Task: estimate the DFT-PBEsol result for rhombohedral LaCuO3 (R-3c, rhombohedral) (wavelength: 633, thickness: 10).
Answer: colour coordinate b* 15, chroma 15, solar absorptance αs (flat surface) 52 %, visible light transmission (VLT) at 10 nm film thickness 61 %, energy width of the hyperbolic regime 0.00 eV and 633 nm reflectivity contrast between light polarizations 2 points